Simulation summary

crystal & symmetry & system & method & remark & result \\
\hline
trigonal Ge3Si2C(11-20) surface & No. 156 & slab thickness = 5.5 Å & r2SCAN+rVV10 & - & calculated band gap 0.0 eV \\
ZnTi2N MAX phase & - & Co at the Zn position, 1/8 substitution & GGA-PBEsol & - & energy of substitution 1.0 eV \\
rhombohedral MoVTaC2(11-20) surface & No. 160 & slab thickness = 9.1 Å & r2SCAN+SOC & - & γ_surf 3.2 J/m^2 \\
tetragonal LiNaPo & No. 129 & Sb at the Po position, 1/8 substitution & HSE & - & calculated maximum bandgap in the neighbourhood of the Fermi energy 1.204 eV; calculated energy gap between occupied and unoccupied states 0.000 eV \\
Gd2Au2Sn & P4/mbm & (100) surface, 3.9 Å film & PBEsol+SOC & - & maximum spin magnetic moment on a single atom 6.722 Bohr magnetons; largest absolute orbital contribution to an atom's magnetic moment 0.196 Bohr magnetons \\
orthorhombic Ga4NAs3 & No. 38 & Zn at the Ga position (next to 2 N), 1/16 substitution & r²SCAN & - & unit-cell edge length a 3.803 angstrom; b 7.659 angstrom; lattice parameter c 10.75 angstrom; average of the 2 shortest interatomic distances from the doping site 2.367 angstrom; relative change in volume per atom -0.265 % \\
hexagonal La2AsSb(11-20) surface & No. 194 & slab thickness = 11.0 Å & WC & - & work function Φ 3.1 eV \\
tetragonal Ti4Ba4P7N & No. 121 & - & DFT-LDA & doubtful: it includes the strain energy of another functional's geometry & energy of mixing ΔE_mix (reference states: BaTiN2 and BaTiP2, both in space group P4/nmm) 38.90 meV per atom \\
orthorhombic K4Ag2SbBi & No. 38 & - & DFT-LDA & - & volume per atom 31 Å^3/atom \\
monoclinic Pd2Pt8Rh(001) surface & No. 12 & slab thickness = 11.9 Å & r2SCAN+D3(BJ)-ATM & - & density of electronic states g(E) within roughly 0.2 eV on either side of the Fermi level 1.722 states/eV per atom \\
rhombohedral BiAg3Ca4 & No. 166 & - & vdW-DF-cx & - & volume per atom 26 Å^3/atom \\
orthorhombic Hg4CdSTe4 & No. 44 & - & GGA-PBEsol & - & calculated band gap 0.0 eV \\
orthorhombic Co3FeMn2Sc2C2 & No. 69 & - & HSE & - & calculated band gap 0.0 eV \\
monoclinic Zr3HfLi2N6 & No. 8 & - & GGA-PBEsol & doubtful: it relaxed to a cell whose proportions differ from the given one's by over 8% & m_h* (harmonic average over directions) 0.761 mₑ; energy of mixing ΔE_mix (reference states: LiHf2N3 and LiZr2N3, both in space group P-3m1) 0.370 meV per atom \\
monoclinic Sb2S3 & No. 11 & two-dimensional structure, 1-layer slab & r2SCAN+D3(BJ) & - & cleavage energy E_cl 0.4 J/m^2 \\
tetragonal PdPt4Fe5 & No. 123 & - & r²SCAN & - & density of electronic states g(E) within roughly 0.2 eV on either side of the Fermi level 0.609 states/eV per atom; electron spin polarization in an energy window around E_F -57.09 %; maximum spin magnetic moment on a single atom 3.288 Bohr magnetons \\
Hf2Zr2SnSe10 & P-3m1 & neutral Zr vacancy, 45-atom cell & r2SCAN0 & doubtful: the moment doesn't fit the electron count, so bands are partly filled on this k-mesh & calculated energy gap between occupied and unoccupied states 0.000 eV; total spin moment m_s of the cell 1.5 Bohr magnetons; maximum spin magnetic moment on a single atom 0.189 Bohr magnetons \\
trigonal Sn2SrSe3(10-10) surface & No. 164 & slab thickness = 3.7 Å & HSE & - & electron affinity (EA) 3.9 eV \\
monoclinic La4GeAsS2 & No. 10 & neutral Ge antisite on the S site (site 1 of 2), 32 atoms/cell & DFT-LDA & - & density of electronic states g(E) within roughly 0.4 eV on either side of the Fermi level 0.282 states/eV per atom \\
orthorhombic Zn4Au3InNi8 & No. 71 & - & r²SCAN & - & crystal density 11.48 g cm⁻³; ⟨d_NN⟩ 2.584 angstrom; unit-cell edge length a 5.504 angstrom; b 6.868 angstrom; lattice parameter c 11.00 angstrom; mean Au–neighbor distance (12 nearest neighbors) 2.646 angstrom \\
BaIrPtO6 & P312 & neutral Pt interstitial, 27-atom cell & B3LYP & doubtful & calculated maximum bandgap in the neighbourhood of the Fermi energy 0.758 eV \\
orthorhombic SiTe2 & No. 72 & - & r2SCAN+D3(BJ) & - & enthalpy of formation 0.0 eV atom⁻¹ \\
orthorhombic In2STe2 & No. 43 & - & HSE & - & calculated maximum bandgap in the neighbourhood of the Fermi energy 1.857 eV; calculated energy gap between occupied and unoccupied states 1.857 eV \\
Ca4Bi2O & I4/mmm & Se substituting for Bi, 1 in 10 & r²SCAN & - & unit-cell edge length a 4.709 angstrom; lattice parameter c 16.54 angstrom; average of the 9 shortest interatomic distances from the doping site 3.267 angstrom; relative change in volume per atom -0.927 % \\